1. MnCo3 [Fm-3m]: r2SCAN average volume of manganese atoms by Bader partitioning 10.6 Å3, average volume of cobalt atoms by Bader partitioning 11.8 Å3
2. C6H6CaCl2N2O [#7]: r²SCAN+rVV10 average volume of calcium atoms by Bader partitioning 12.7 Å3, average volume of carbon atoms by Bader partitioning 9.8 Å3, average volume of oxygen atoms by Bader partitioning 18.3 Å3, average volume of nitrogen atoms by Bader partitioning 16.2 Å3, average volume of hydrogen atoms by Bader partitioning 5.1 Å3, average volume of chlorine atoms by Bader partitioning 34.5 Å3
3. zirconium iridium boride (Zr2Ir6B) [#123]: r2SCAN average volume of zirconium atoms by Bader partitioning 11.5 Å3, average volume of iridium atoms by Bader partitioning 17.4 Å3, average volume of boron atoms by Bader partitioning 5.1 Å3
4. VRu2Ir6 intermetallic [#12]: r2SCAN average volume of vanadium atoms by Bader partitioning 8.5 Å3, average volume of ruthenium atoms by Bader partitioning 13.1 Å3, average volume of iridium atoms by Bader partitioning 15.1 Å3
5. VSb2O5 [Pnma]: r²SCAN+U average volume of vanadium atoms by Bader partitioning 7.9 Å3, average volume of antimony atoms by Bader partitioning 20.4 Å3, average volume of oxygen atoms by Bader partitioning 14.4 Å3
6. Rh2TiGa intermetallic [#225]: r2SCAN average volume of rhodium atoms by Bader partitioning 17.6 Å3, average volume of titanium atoms by Bader partitioning 9.0 Å3, average volume of gallium atoms by Bader partitioning 12.0 Å3
7. CaMg3Cu2 [P6/mmm]: r2SCAN average volume of calcium atoms by Bader partitioning 16.0 Å3, average volume of magnesium atoms by Bader partitioning 10.1 Å3, average volume of copper atoms by Bader partitioning 38.7 Å3
8. MgPtIn4 intermetallic [#140]: r2SCAN average volume of magnesium atoms by Bader partitioning 6.6 Å3, average volume of platinum atoms by Bader partitioning 27.1 Å3, average volume of indium atoms by Bader partitioning 24.7 Å3
9. MgCu3Al9 intermetallic [#12]: r2SCAN average volume of magnesium atoms by Bader partitioning 7.0 Å3, average volume of copper atoms by Bader partitioning 19.2 Å3, average volume of aluminum atoms by Bader partitioning 15.1 Å3
10. K8I4BrCl3 [#166]: r²SCAN+rVV10 average volume of potassium atoms by Bader partitioning 22.3 Å3, average volume of iodine atoms by Bader partitioning 59.1 Å3, average volume of bromine atoms by Bader partitioning 47.6 Å3, average volume of chlorine atoms by Bader partitioning 42.0 Å3
11. La3Pd2In3 intermetallic [#189]: r2SCAN average volume of lanthanum atoms by Bader partitioning 23.2 Å3, average volume of palladium atoms by Bader partitioning 25.8 Å3, average volume of indium atoms by Bader partitioning 30.5 Å3
12. gallium chromium molybdenum oxide (Ga2CrMoO6) [#15]: r²SCAN+U average volume of gallium atoms by Bader partitioning 8.6 Å3, average volume of chromium atoms by Bader partitioning 7.8 Å3, average volume of molybdenum atoms by Bader partitioning 12.4 Å3, average volume of oxygen atoms by Bader partitioning 12.5 Å3
13. LaHCl2 [#160]: r²SCAN+rVV10 average volume of lanthanum atoms by Bader partitioning 19.7 Å3, average volume of hydrogen atoms by Bader partitioning 8.3 Å3, average volume of chlorine atoms by Bader partitioning 30.9 Å3
14. MgNi11 intermetallic [#12]: r2SCAN average volume of magnesium atoms by Bader partitioning 4.6 Å3, average volume of nickel atoms by Bader partitioning 11.4 Å3
15. V2Co9Zn [P4/mmm]: r2SCAN average volume of vanadium atoms by Bader partitioning 9.1 Å3, average volume of cobalt atoms by Bader partitioning 11.5 Å3, average volume of zinc atoms by Bader partitioning 10.8 Å3
16. cesium actinium niobium oxide (CsAcNb2O7) [#123]: r2SCAN average volume of cesium atoms by Bader partitioning 34.6 Å3, average volume of actinium atoms by Bader partitioning 19.5 Å3, average volume of niobium atoms by Bader partitioning 9.4 Å3, average volume of oxygen atoms by Bader partitioning 14.8 Å3
17. Ni2CoSe4 [C2/m]: r2SCAN average volume of nickel atoms by Bader partitioning 10.7 Å3, average volume of cobalt atoms by Bader partitioning 10.5 Å3, average volume of selenium atoms by Bader partitioning 21.2 Å3
18. Sc2ZrCo9 intermetallic [#166]: r2SCAN average volume of scandium atoms by Bader partitioning 10.5 Å3, average volume of zirconium atoms by Bader partitioning 14.1 Å3, average volume of cobalt atoms by Bader partitioning 13.7 Å3
19. Y6Ni2In [Immm]: r2SCAN average volume of yttrium atoms by Bader partitioning 21.9 Å3, average volume of nickel atoms by Bader partitioning 27.9 Å3, average volume of indium atoms by Bader partitioning 44.6 Å3
20. cesium silver calcium chloride (Cs3AgCa2Cl9) [#164]: r²SCAN+rVV10 average volume of cesium atoms by Bader partitioning 38.0 Å3, average volume of silver atoms by Bader partitioning 16.0 Å3, average volume of calcium atoms by Bader partitioning 12.6 Å3, average volume of chlorine atoms by Bader partitioning 32.2 Å3
21. Pd5AgAu4 intermetallic [#123]: r2SCAN average volume of palladium atoms by Bader partitioning 15.4 Å3, average volume of silver atoms by Bader partitioning 15.6 Å3, average volume of gold atoms by Bader partitioning 17.2 Å3
22. MnPdAu4 [C2/m]: r2SCAN average volume of manganese atoms by Bader partitioning 11.3 Å3, average volume of palladium atoms by Bader partitioning 16.3 Å3, average volume of gold atoms by Bader partitioning 18.4 Å3
23. AuCu3-type LaSn3: r2SCAN average volume of lanthanum atoms by Bader partitioning 23.0 Å3, average volume of tin atoms by Bader partitioning 29.2 Å3
24. C14H8CuN8 [#9]: r²SCAN+rVV10 average volume of copper atoms by Bader partitioning 10.3 Å3, average volume of carbon atoms by Bader partitioning 9.4 Å3, average volume of nitrogen atoms by Bader partitioning 17.5 Å3, average volume of hydrogen atoms by Bader partitioning 5.9 Å3